Calculated properties

With r2SCAN, we obtain for rhombohedral K₂ZnSe₂O₆ [R-3m] a shortest Se–O bond length of 1.70 angstrom, a shortest Zn–O bond length of 2.15 angstrom and a shortest K–O bond length of 2.77 angstrom. Calculations on monoclinic C₁₅H₉NO₃ [P2₁] with r2SCAN+rVV10 yield a shortest C–H bond length of 1.08 angstrom, a shortest C–C distance of 1.21 angstrom, a shortest O–N bond length of 1.22 angstrom and a shortest C–O bond length of 1.23 angstrom. With r2SCAN, we obtain for orthorhombic Sc₅GeBi₂ [Pnma] a shortest Sc–Ge bond length of 2.72 angstrom and a shortest Sc–Bi bond length of 2.99 angstrom. With r2SCAN+rVV10, we obtain for orthorhombic Cu₂Ca₃ [Cmc2₁] a shortest Cu–Cu distance of 2.45 angstrom and a shortest Ca–Cu bond length of 2.94 angstrom. Calculations on orthorhombic MnCu₂Se₄ [Imma] with r2SCAN yield a shortest Cu–Se bond length of 2.36 angstrom and a shortest Mn–Se bond length of 2.47 angstrom. Calculations on LaY2ScBi4 [P2/m] with r2SCAN+rVV10 yield a shortest Sc–Bi bond length of 3.10 angstrom, a shortest Y–Bi bond length of 3.10 angstrom and a shortest La–Bi bond length of 3.21 angstrom. Calculations on monoclinic MoLiF₄ [P2₁/c] with r2SCAN+U yield a shortest Li–F bond length of 2.01 angstrom and a shortest Mo–F bond length of 2.03 angstrom. Calculations on monoclinic OsAg₃F₈ [P2] with r2SCAN+rVV10 yield a shortest Os–F bond length of 1.88 angstrom and a shortest Ag–F bond length of 2.18 angstrom. Calculations on tetragonal Ru₃CrTa₄ [P4/mmm] with r2SCAN yield a shortest Ta–Cr bond length of 2.66 angstrom and a shortest Ta–Ru bond length of 2.71 angstrom. With r2SCAN+rVV10, we obtain for rhombohedral Sn₂TeI₂ [R-3m] a shortest Sn–Te bond length of 3.17 angstrom and a shortest Sn–I bond length of 3.19 angstrom. With r2SCAN, we obtain for orthorhombic HfSc₃As₄ [Cmmm] a shortest Hf–As bond length of 2.71 angstrom and a shortest Sc–As bond length of 2.72 angstrom. With r2SCAN, we obtain for rhombohedral ZnAg₂Mg₄Ba [R-3m] a shortest Mg–Zn bond length of 2.70 angstrom, a shortest Mg–Ag bond length of 2.75 angstrom and a shortest Ba–Mg bond length of 3.69 angstrom. Calculations on LiAuC2 [P-6m2] with r2SCAN yield a shortest C–C distance of 1.24 angstrom, a shortest Au–C bond length of 1.98 angstrom and a shortest Li–C bond length of 2.27 angstrom. With r2SCAN, we obtain for LaHfAs2 [R-3m] a shortest Hf–As bond length of 2.76 angstrom and a shortest La–As bond length of 3.02 angstrom. With r2SCAN, we obtain for tetragonal BiAu₂La₅ [I4/mcm] a shortest La–Au bond length of 3.18 angstrom and a shortest La–Bi bond length of 3.47 angstrom. With r2SCAN, we obtain for YBiCu2O2S2 [P4mm] a shortest Y–O bond length of 2.26 angstrom, a shortest Bi–O bond length of 2.27 angstrom and a shortest Cu–S bond length of 2.36 angstrom. Calculations on monoclinic EuCsPSe₄ [P2₁/m] with r2SCAN+rVV10 yield a shortest P–Se bond length of 2.19 angstrom, a shortest Eu–Se bond length of 3.07 angstrom and a shortest Cs–Se bond length of 3.57 angstrom. Calculations on monoclinic IrAgTe₄ [P2/m] with r2SCAN+rVV10 yield a shortest Ir–Te bond length of 2.65 angstrom and a shortest Ag–Te bond length of 2.74 angstrom. Calculations on monoclinic UCd₂O₅ [C2/c] with r2SCAN yield a shortest U–O bond length of 1.97 angstrom and a shortest Cd–O bond length of 2.16 angstrom. Calculations on hexagonal AlMnAc₃S₇ [P6₃] with r2SCAN yield a shortest Al–S bond length of 2.21 angstrom, a shortest Mn–S bond length of 2.60 angstrom and a shortest Ac–S bond length of 2.97 angstrom. With r2SCAN, we obtain for triclinic Zn₂Au₇Ag₂ [P-1] a shortest Au–Zn bond length of 2.65 angstrom, a shortest Ag–Zn bond length of 2.68 angstrom and a shortest Ag–Au bond length of 2.79 angstrom. With r2SCAN, we obtain for tetragonal Zn₄Pt₃Pd [I4/mmm] a shortest Pd–Zn bond length of 2.65 angstrom and a shortest Pt–Zn bond length of 2.65 angstrom. Calculations on BaVSe3 [P21/m] with r2SCAN+rVV10 yield a shortest V–Se bond length of 2.26 angstrom and a shortest Ba–Se bond length of 3.30 angstrom. Calculations on Sc3Mg3Pt2 [P-62m] with r2SCAN yield a shortest Sc–Pt bond length of 2.79 angstrom and a shortest Mg–Pt bond length of 2.95 angstrom.